First-principles data

| Crystal | Symmetry | Case | Method | Remark | Result |
|---|---|---|---|---|---|
| Pt7V | #225 | P = 2 GPa | GGA-PBEsol | - | density of states within about 0.2 eV of the Fermi level 1.398 states/eV per atom; spin polarisation near the Fermi level 27.55 %; largest spin moment on one atom 1.212 μB |
| Pt5Fe3Mn2 | #123 | keeping the Mn2Fe3Ni5 lattice | GGA-PBEsol | doubtful | density of states within about 0.2 eV of the Fermi level 1.097 states/eV per atom; spin polarisation near the Fermi level -7.52 %; shear modulus (Hill average) 284.5 GPa; Young's modulus (Hill average) 723.3 GPa; elastic constant C11 1189 GPa; elastic constant C12 170.6 GPa |
| In4V | #229 | - | mBEEF | - | density of states within about 0.2 eV of the Fermi level 0.418 states/eV per atom; spin polarisation near the Fermi level -88.23 %; largest spin moment on one atom 1.165 μB |
| Al2Ag3Sr | #191 | - | r2SCAN+SOC | - | density of states within about 0.2 eV of the Fermi level 0.446 states/eV per atom |
| Ni2PtSc3 | #123 | - | LDA | - | density of states within about 0.2 eV of the Fermi level 0.597 states/eV per atom |
| PtSrGe3 | #107 | under biaxial strain of -1.5% in the (001) plane | vdW-DF-cx | - | density of states within about 0.2 eV of the Fermi level 0.322 states/eV per atom |
| PbGe3 | #160 | - | GGA-PBEsol | - | density of states within about 0.2 eV of the Fermi level 0.131 states/eV per atom |
| Cs2NaNbOH5 | I4mm | - | LDA | doubtful: the average over energy may be far from the value at the Fermi level itself, and can even change the other way | density of states within about 0.2 eV of the Fermi level 0.493 states/eV per atom |
| Sn2Mn2Ca | #69 | keeping the CaAg2Sn2 lattice | r²SCAN | - | density of states within about 0.2 eV of the Fermi level 0.388 states/eV per atom; spin polarisation near the Fermi level 3.08 %; largest spin moment on one atom 3.954 μB |
| NbRuIr2 | P4/mmm | - | HSE | - | density of states within about 0.2 eV of the Fermi level 0.385 states/eV per atom; mean Fermi velocity 7.698 10⁵ m/s |
| AuCd-type PtNb | - | shear strain of +2.4% between the [010] and [001] directions | OFR2 | - | density of states within about 0.2 eV of the Fermi level 0.854 states/eV per atom; mean Fermi velocity 4.066 10⁵ m/s; energy relative to the unstrained cell 2.125 meV/atom; shear stress 1.776 GPa |
| MnCo2Pb | Fm-3m | - | r²SCAN | - | density of states within about 0.2 eV of the Fermi level 0.656 states/eV per atom; mean Fermi velocity 3.921 10⁵ m/s; spin polarisation near the Fermi level -25.96 %; largest spin moment on one atom 3.591 μB |